We ran DFT (r2SCAN) on Mg6PtIn in R-3m, rhombohedral and found that its states at the Fermi level is 0.29 per eV per atom.
We ran DFT (r2SCAN) on Ni5PtAl6 in Cmmm, orthorhombic and found that its colour CIELAB (L*) is 68, its colour CIELAB (a*) is -1, its colour CIELAB (b*) is -10 and its colour CIELAB (C*) is 10.